[HSE06 hybrid DFT] diamond cubic Si (space group Fd-3m), interstitial Rh, charge 0, spin 1/2, about C2v symmetry, nucleus: Rh with 10 Si at 2.41 to 2.89 Å, part of the defect and with the most spin (remark: transition-metal guests' couplings missed their lab check; sensitive to the k-mesh; the orbital term is left out, and may be large): isotropic ¹⁰³Rh hyperfine coupling a = 33.7 MHz, axial ¹⁰³Rh hyperfine coupling b (A∥ = a + 2b) = 14.1 MHz
[rev-vdW-DF2] the reaction BHN(CH3)2* → BN(CH3)2* + H* on Mo(110) (remark: this method missed its lab check): activation energy (E_a) relative to the adsorbed reactant state = 0.33 eV
[r2SCAN meta-GGA] titanium(III) nitride (space group Fm-3m), suspended (100)-oriented film, 0.64 nm in thickness,, 3 atomic layers thick, top surface covered by an ordered nitrogen overlayer at 5.6 atoms nm⁻² (remark: not checked against measurements; the adsorbed layer is unstable against desorbing as molecules): [E(slab + n N) − E(slab) − (n/2) E(N2)]/n without ZPE = 1.23 eV
[r2SCAN+rVV10] m-phase ZrO2 (P21/c) containing lanthanum at 3.12% and tantalum at 3.12% of all cations, zero stress, one Zr30LaTaO64 special quasirandom structure (SQS): effective coordination number around La = 6.7, average first-shell bond length of La = 2.355 Å, effective coordination number around Zr = 6.7, average first-shell bond length of Zr = 2.144 Å, effective coordination number around Ta = 6.6, average first-shell bond length of Ta = 2.048 Å
[transition-state theory on rev-vdW-DF2//r2SCAN+rVV10] amorphous TiO2 with 4.1 OH/nm², reaction Hf(MeCp)2Me2 → Hf(MeCp)2Me* + Me* (Hf(MeCp)2Me2 = dimethylbis(methylcyclopentadienyl)hafnium), 1.46 nm² supercell, gas pressure 10 Pa (remark: this method missed its lab check on sticking probabilities; a lower path may exist; one patch of a glass that a learned potential made; the path runs on past a lower product; the product can fall back, so it assumes a further step that takes 1 s; the saddle may be that of another motion; with estimated vibrations): lg(r_net / s⁻¹) per site, competing pathways excluded, T = 150 °C = -6.2, lg(r_net / s⁻¹) per site, competing pathways excluded, T = 250 °C = -8.0, lg(r_net / s⁻¹) per site, competing pathways excluded, T = 350 °C = -9.2, lg(r_net / s⁻¹) per site, competing pathways excluded, T = 450 °C = -10.1
[HSE06 on r2SCAN+rVV10 geometries] NaCl-type AlN with 8.33% Mg and 8.33% Ti substitution on the cation sublattice, zero stress, one Al40Mg4Ti4N48 special quasirandom structure (SQS) (remark: the same calculation in r2SCAN+rVV10 missed its lab check): total energy relative to the wurtzite structure = 186.3 meV per formula unit
[r2SCAN+SOC] Li2CdPb (space group Fm-3m), r2SCAN structure: specific Sharvin conductance, (001) plane = 0.485 ×10¹⁵ S/m², specific Sharvin conductance, (110) plane = 0.543 ×10¹⁵ S/m², specific Sharvin conductance, (111) plane = 0.558 ×10¹⁵ S/m²
[LAK + defect scattering theory] nickel monosilicide (space group Pnma), Hf dopant on a Si site (Hf_{Si}) (remark: not checked against measurements): Tr(Δρ_0)/(3c) (c → 0) = 18.0 μΩ cm per at.%
[rev-vdW-DF2] HN(CH3)2 adsorbed on the Al-terminated (110) surface of γ-TiAl (remark: this method missed its lab check): binding energy to the surface (negative if bound) = -1.15 eV, ΔE_f (vs. CH4(g), NH3(g), H2(g)) = 0.74 eV
[r2SCAN+rVV10] monolayer CuInP2S6 in the CuInP2S6-type structure, uniform polarization reversal at fixed lattice, starting with the dipole pointing up, s is the path length over all atoms (remark: not checked against measurements): vacuum-to-vacuum electrostatic potential step (top minus bottom, s = 0.27 Å) = 0.42 V, vacuum-to-vacuum electrostatic potential step (top minus bottom, s = 0.56 Å) = 0.34 V, vacuum-to-vacuum electrostatic potential step (top minus bottom, s = 0.88 Å) = 0.24 V, vacuum-to-vacuum electrostatic potential step (top minus bottom, s = 1.14 Å) = 0.15 V, vacuum-to-vacuum electrostatic potential step (top minus bottom, s = 1.38 Å) = 0.07 V, vacuum-to-vacuum electrostatic potential step (top minus bottom, s = 1.79 Å) = 0.00 V
[harmonic transition-state theory on RPBE//rev-vdW-DF2] reaction Ru(tmm)(CO)* → Ru(tmm)* + CO* on Ru/Si-terminated CsCl-type RuSi(110), tmm: trimethylenemethane: log10 k_fwd (s⁻¹) at 200 °C = 9.4, log10 k_fwd (s⁻¹) at 300 °C = 10.0, log10 k_fwd (s⁻¹) at 400 °C = 10.4, base-10 logarithm of the per-site reverse rate constant in s⁻¹ at 300 °C and unit coverages = 11.3
[r2SCAN + Landauer transport] Co at the Σ5 (210)[001] symmetric tilt grain boundary in fcc Rh, Rh-site substitution, solute areal density 3.1 nm⁻² (remark: this method missed its lab check on pure metals' clean boundaries; what a magnetic solute adds depends strongly on the functional; may not be converged): spin-up RA product = 0.859 fΩ m², spin-down resistance-area product = 0.879 fΩ m²
[rev-vdW-DF2] an adlayer of atomic Cl on Al-terminated Al3Ta(110), 1.4 nm² cell (remark: not checked against measurements): average formation energy per adsorbate with respect to Cl2 gas, 0.7 adsorbates/nm² = -2.48 eV, average formation energy per adsorbate with respect to Cl2 gas, 2.9 adsorbates/nm² = -2.40 eV, average formation energy per adsorbate with respect to Cl2 gas, 4.3 adsorbates/nm² = -2.35 eV
[transition-state theory on HSE06-D3(BJ)//r2SCAN+rVV10] amorphous Al2O3 with 7.2 OH per nm², reaction HfCpCl3 → Hf(C5H5)Cl2* + Cl* (with one of the surface's OH pulled off it and onto the Hf in the product's settled form; HfCpCl3 = trichloro(cyclopentadienyl)hafnium), 1.11 nm² cell, gas at 10 Pa (remark: r2SCAN+rVV10 missed its lab check on sticking probabilities; includes a surface proton's move; one patch of a glass that a learned potential made; other bonds change too; the saddle may be that of another motion; the slab has a lower form): log10 of the surface reaction rate constant relative to the adsorbed state, k in s⁻¹, T = 250 °C = 2.6
[LAK on r2SCAN geometries] amorphous In-Ga-Zn oxide (In:Ga:Zn = 2:1:1), O atom (bonded to 2 In and 2 Ga; to 2 In and 1 Ga without the defect; 2.78 Å from the defect) at an O vacancy holding one H (charge -1; as H on metal; the missing O was bonded to 2 In and 2 Zn; nearest metals Zn at 1.5 Å, Zn at 2.1 Å, In at 2.5 Å, In at 2.5 Å and In at 2.9 Å) (remark: such values missed their lab check; a learned potential made the glass; it may ionize in a larger cell; metals trap two of the electrons, and in HSE06 such forms are almost never as stable as charge +1; includes a lasting rearrangement of the glass): C_Q(¹⁷O) = -2.72 MHz
[CCSD(T)//ωB97X-D3(BJ)] electron-impact cracking of GeCl2(OH) gas to GeCl(OH)⁺ + Cl + 2e⁻ (remark: not checked against measurements): 0 K thermochemical threshold energy = 11.81 eV
[r2SCAN meta-GGA] m-hafnium dioxide, interstitial Ti (Ti_{i}), spin-polarized, total moment 0 μB at charge state 0 and 1 μB at charge state -1 (remark: the spin is unsure; a lower electronic state was found; from an extrapolated curve; such values missed their lab check): relaxation energy in charge state -1, from the equilibrium geometry of charge state 0 = 1.00 eV, S_HR in charge state -1, from the geometry of charge state 0 = 38
[r2SCAN+rVV10] dried a-SiO2 with strained, exposed Si atoms and 1.4 free OH groups per nm², C atom (bonded to 3 H and N; one of 4 alike) of intact adsorbed SiMe2(NMe2)2, surface coverage 0.69 nm⁻² (remark: one small patch, and a learned potential made the glass; the surface is metastable, as it has a lower form): minimum bond distance r_min(C–H) = 1.08 Å, length of the longest carbon–hydrogen bond = 1.09 Å, internuclear distance of the carbon-nitrogen bond = 1.51 Å, z − z(top heavy atom of the adsorbate-free surface) = 0.5 Å
[RPBE on r2SCAN+rVV10 geometries] single Ti adatom on a defect-free, free-standing h-BN monolayer (remark: the same calculation in r2SCAN+rVV10 missed its lab check): binding energy at the global-minimum site with respect to the free atom, positive if bound = 0.37 eV, ΔE_TS for atom permeation, referenced to the gas-phase atom = 3.83 eV
[HSE06-D3(BJ)//r2SCAN+rVV10] clean InN(11-20), reaction Ga (adatom) + In (top layer) → Ga (top layer) + In (adatom) (incorporation of an adatom), 1.40 nm² cell (remark: not checked against measurements; includes a rearrangement of the surface; its electronic state is in doubt): ΔE of incorporation (negative = energetically favorable) = -1.49 eV
[r2SCAN meta-GGA] amorphous oxide with a metal composition of In:Ga:Zn = 1:2:1, O atom (bonded to 3 In and 1 Ga; 3.07 Å from the defect) at interstitial H (charge -1; as H on metal; nearest metals In at 1.8 Å, Ga at 2.2 Å, Ga at 2.7 Å, Zn at 3.1 Å and In at 3.1 Å) (remark: such values missed their lab check; a learned potential made the glass; usually not the lowest form at this charge): C_Q(¹⁷O) = -1.46 MHz, electric-field-gradient (EFG) asymmetry η = 0.66
[ωB97M-V//ωB97X-D3(BJ)] polar dissociation of an isolated MoF3Cl3 molecule to MoF3Cl2⁺ and Cl⁻ by electron impact (remark: not checked against measurements): 0 K thermochemical threshold energy = 7.49 eV
[DD-RSH-CAM] zircon-type ZrSiO4, Br dopant on an O site (Br_{O}) (remark: this method missed its lab check): most positive thermodynamically stable charge state = 1 e, lowest stable net charge = -1 e
[r2SCAN+rVV10] isolated Cu adatom on Cu(111) with in-surface Zn at a concentration of 1/4 ML (remark: the added element's arrangement is assumed): shortest distance to an Cu atom at the transition state of the lowest-barrier hop = 2.27 Å, z_TS − z_top(clean) for the lowest-barrier hop = 1.70 Å, q_Bader at the saddle point of the easiest hop = 0.01 e, abs(m_s) of the adatom from Hirshfeld partitioning, saddle point of the lowest-barrier hop = 0.00 μB